Simulation summary

an unsupported (110) nanosheet comprising 8 cationic layers of orthorhombic Pca21-ZrO2 (polar direction c, strained +3% along both in-plane directions, no surface passivation) was studied in HSE06 on r²SCAN+rVV10 geometries (remark: not checked against measurements; the k-mesh can miss a band edge), where its depth of the bulk conduction band minimum below the mean vacuum level of the two faces equals 1.38 eV. Within HSE06 on r²SCAN+rVV10 geometries, a free-standing (001) film of 6 cation layers cut from polar orthorhombic (Pca21) HfO2 (polar axis c, 1×2 cell, with 2 × (OH⁻ added on the positive face and H⁺ added on the negative face) per 52 Å² cell) (remark: not checked against measurements; sensitive to the arrangement of H; the k-mesh can miss a band edge) is found to have a χ (bulk CBM, P⁺ surface) of 1.46 eV and an electron affinity of the P− face measured from the bulk EC of 0.28 eV. Within r²SCAN+rVV10, a slab model of the tetragonal Hf0.5Zr0.5O2 (110) surface (P42/nmc, free-standing, 8 cation layers) (Miller indices referred to a 3.6 × 3.6 × 5.2 Å cell, alternating Hf and Zr planes, clean surface) (remark: not checked against measurements; it may have no barrier to the lower form; only metastable; the k-mesh can miss a band edge) is found to have a depth of the bulk conduction band minimum below the mean vacuum level of the two faces of 3.17 eV.